formula; symmetry; case; observed; theory; remark; result
CdHg5S3Te3; P3m1, no. 156; -; -; DFT-LDA; -; ΔEf -0.2 eV atom⁻¹
In2GaP3; Cmc21; -; -; DFT (PBE); -; conduction-band effective mass 0.06 m0
ReSSe; P-1, no. 2; biaxially strained by -2% in the (001) plane; -; PBE+D3(BJ); -; "cell length a 6.333 Å; b-axis length 6.433 Å; c-axis lattice parameter 7.007 Å; ρ 8.830 g/cm^3; avg. NN distance rNN 2.407 Å; min. Se–1NN distance 2.473 Å"
ZrHf3Si8; Cm, no. 8; -; -; SevenNet-l3i5 (machine-learned potential); -; minimum optical phonon frequency ω_min at the Γ point (imaginary modes negative) 88.31 1/cm
In2PSb; P3m1; at 3 GPa; -; DFT-LDA; -; "cell length a 4.246 Å; c-axis lattice parameter 7.044 Å; ρ 5.772 g/cm^3; avg. NN distance rNN 2.555 Å; min. P–1NN distance 2.491 Å; d_max from P to its first coordination shell 2.553 Å"
ScInN2; P4/nmm, no. 129; -; -; DFT (PBE); -; "cell length a 3.261 Å; c-axis lattice parameter 9.235 Å; ρ 6.350 g/cm^3; avg. NN distance rNN 2.248 Å"
AgAu3InBi; P-6m2; on the lattice of AgCu3InBi; -; DFT (PBE); -; "avg. NN distance rNN 2.727 Å; mean first-shell distance at the Au site 2.938 Å"
TiRhAl2; I4/mmm; -; -; DFT (PBEsol); doubtful: it includes the strain energy of another functional's geometry; ΔEf -0.6 eV atom⁻¹
AlGaNP; Pm, no. 6; applied [001]–[100] shear of +1.5%; -; PET-OMat-S (machine-learned potential); without LO-TO splitting; highest-frequency Γ mode without LO–TO splitting 670 1/cm
Mo2S3Se; -; sheet; -; DFT (PBE); doubtful; ionization energy 5.5 eV
MnZn5O6; P3m1; -; -; DFT (PBE); -; V/N 13 Å³/atom
purple gold (AuAl2); -; -1.6% [001] uniaxial strain; unstrained AuAl2 (Fm-3m): band gap = 0 eV (a metal, no gap); DFT (PBEsol); -; calculated band gap 0.0 eV